First-principles data

ordered Ba₀.₈₇₅Sr₀.₁₂₅TiO₃ in I4mm was studied in HSE06 hybrid DFT, where its volume equals 12.8 Å³/atom.

Co₄MnNb in F4̄3m was studied in r2SCAN meta-GGA, where its volume equals 12.4 Å³/atom.

Within r2SCAN meta-GGA, orthorhombic GaLiSe₂ is found to have an electronic permittivity by r2SCAN of 5.28.

Within r2SCAN meta-GGA, Ni₄NbTi₄P₄ in I4/m is found to have a density of 6.38 g/cm³, an energy above competing phases of -1 meV/atom, a cohesive energy of 5.48 eV/atom and a states at Fermi level of 0.74 per eV per atom.

Within r2SCAN meta-GGA, Cd₃Tb in P6₃/mmc (remark: 4f moments left out) is found to have a net moment of 0.00 μB/atom.

the (0001) GaCu₂Ba surface in R3̄m was studied in r2SCAN meta-GGA, where its surface energy equals 0.76 J/m2.

Within r²SCAN+rVV10, Sm₂Se₂S in Cmcm is found to have a density of 6.30 g/cm³ and an energy above competing phases of 17 meV/atom.

Within r2SCAN meta-GGA, Hf6CN2 in C2/m is found to have a bulk modulus of 175 GPa.

Within r2SCAN meta-GGA, the (210) surface of Cr3Si in Pm-3n is found to have a work function of 4.48 eV. When Cr3Si (phase not stated) is measured, the work function is 3.23 eV (1400 K, thermionic emission).

Within r²SCAN+U+rVV10, Li4Fe3GaO8 in P-4m2 is found to have a shear modulus of 94 GPa and a Young's modulus of 233 GPa.

Within r2SCAN meta-GGA, the (101̄0) Ti₄GaN₃ surface in P6₃/mmc (remark: on (10−10), next to Ga and Ti) is found to have an energy of H2's fragments side by side in r2SCAN of -1.16 eV.

A neutral Cu vacancy in Cu4ZrTe4 in I-42m was studied in r2SCAN meta-GGA, where its change of the net moment by a vacancy equals 0.00 μB.

Within r2SCAN meta-GGA, Sn₆Cu₂₃ in Fm3̄m is found to have a shear modulus of 31 GPa and a Young's modulus of 85 GPa.

Within r2SCAN meta-GGA, BaMg₆O₁₇P₄ in R3̄m is found to have a volume of 10.8 Å³/atom.

the (010) monoclinic Al₂SrO₄ surface was studied in r²SCAN+rVV10, where its surface energy equals 1.62 J/m2.

Within r2SCAN meta-GGA, the (001) ordered Hf₀.₂Zr₀.₈N surface in I4/m is found to have an adsorption energy of whole CH4 in r2SCAN of -0.15 eV.